DFT results

Formula	Symmetry	Case	Theory	Remark	Result
HfN	Fm-3m	Au migration by the vacancy mechanism, on N's site, paired with a vacancy of N	optB86b-vdW on r2SCAN geometries	not checked against measurements	solute-vacancy binding energy (positive if they attract) 0.16 eV
reaction of Si(OSiH3)3–OH (model compound for SiO2) with HF and the H3O⁺ ion that cleaves the Si–O linkage in water	-	associative route in 1 M pre-associated etchant with 3 extra explicit solvent waters	ωB97M-V/SMD//B3LYP-D4	this method missed its lab check; in ωB97M-V/SMD it lies below a neighboring minimum, so is no barrier from that side	Gibbs energy of the second transition state relative to the separated reactants (H transfer, 25 °C) 42.9 kJ/mol
SiCl3_ads → SiCl2_ads + Cl_ads step on the Ru/Si-terminated surface of CsCl-type RuSi(110)	-	-	rev-vdW-DF2	not checked against measurements	reaction energy (each species adsorbed separately) 0.38 eV
amorphous SiO2 with 4.1 OH per nm²	-	reaction [C11H19O2]* + Ru(EtCp)2 → EtCp* + [C11H19O2]Ru(EtCp) (Ru(EtCp)2 = bis(ethylcyclopentadienyl)ruthenium) at a full inhibitor layer of 2,2,6,6-tetramethyl-3,5-heptanedione (enol) (bound by Hthd + OH* → C11H19O2* + H2O; 1.4 per nm²), 1.45 nm² cell	r2SCAN+rVV10	not checked against measurements; a structure isn't fully relaxed; from a constrained structure, not a true saddle; one patch of a glass that a learned potential made; the reference layer relaxed to a lower form; the slab has a lower form	transition-state energy (relative to the separated reactants) 7.36 eV; activation barrier (from the adsorbed state) 8.22 eV
gas-phase electron-impact dissociative ionization e + WO2Cl → WO2⁺ + Cl + 2e	-	-	CCSD(T)//ωB97X-D3(BJ)	not checked against measurements; some of this molecule's thresholds have a large triples correction	thermochemical threshold energy at 0 K 13.44 eV
the reaction Al(N(CH3)2)2(iPr-amd)* → Al(N(CH3)2)(iPr-amd)* + N(CH3)2* on Al/Ni-terminated NiAl(110)	-	iPr-amd: N,N'-diisopropylacetamidinate	harmonic transition-state theory on RPBE//rev-vdW-DF2	-	log10 of the backward rate constant in s⁻¹ (300 °C, per site at unit coverages) 3.9; log10 of the reaction probability per collision from the gas (300 °C) -18.2
gaseous CF3CO	-	name: trifluoroacetyl radical	binary-encounter-Bethe (BEB) theory on Hartree-Fock orbitals with an ωB97M-V threshold	-	peak total electron-impact ionization cross section 6.65 Å²
CsCl-type LiPb	-	r2SCAN-optimized geometry	GGA-PBEsol	the lattice has imaginary phonons at 295 K in one or more functionals	mean Fermi velocity 14.5 ×10⁵ m/s